compound  symmetry  method  result
Al<sub>3</sub>Pd<sub>2</sub>Ca<sub>4</sub>  C2/m, no. 12  r2SCAN  elastic constant C<sub>46</sub> -12.6 GPa
AlLuO<sub>3</sub>  Imma, no. 74  r2SCAN  elastic constant C<sub>11</sub> 397 GPa; elastic constant C<sub>12</sub> 102 GPa; elastic constant C<sub>13</sub> 118 GPa; elastic constant C<sub>22</sub> 314 GPa; elastic constant C<sub>23</sub> 151 GPa; elastic constant C<sub>33</sub> 475 GPa